DFT results

Within optPBE-vdW, FeCo2Sn (P4/mmm) (+0.8% biaxial strain in the (001) plane) is found to have a mean density of states in a window of roughly ±0.2 eV centred on E$_F$ of 0.733 states/eV per atom, an average electron speed at the Fermi level of 2.793 10⁵ m/s, a spin polarization near the Fermi level of -43.73 %, a maximum site-projected spin moment of 2.856 Bohr magnetons, an energy difference ΔE with respect to the unstrained lattice of 0.514 meV/atom and an average in-plane normal stress (+ tensile, − compressive) of 1.053 GPa.

Within HSE06+D3(BJ), C3H5N5 (P21/c) (at 2 GPa) is found to have a computed E$_g$^dir of 4.879 eV.

Within DD-PBE0, tetrafluoromethane phase II (under 0.5 GPa) is found to have a computed E$_g$^dir of 17.28 eV.

LaAu2Li2 (I4/mmm) (-1.6% biaxial strain in the (001) plane) was studied in PBEsol+D3(BJ), where its computed band-gap energy equals 0.00 eV.

SrMnP (P4/nmm) (at 4.5 GPa) was studied in PBEsol+SOC, where its total magnetic moment per atom equals 0.52 μB per atom.

Within hybrid DFT (HSE06), tetragonal MnFe$_3$Te$_4$ (P-42m) is found to have a maximum site-projected spin moment of 4.125 Bohr magnetons.

tetragonal Ca$_2$Ir$_3$As$_4$ (P4mm) was studied in DFT-PBEsol, where its cell volume per atom equals 18.6 A^3/atom.

Within PBEsol+DMFT, tetragonal TaPt$_2$Ni (I4/mmm) is found to have a largest screened d-shell local moment in the paramagnetic phase of 0.088 Bohr magnetons, a maximum short-time (τ = 0) d-shell moment of 1.016 Bohr magnetons and a quasiparticle mass renormalisation of 1.208.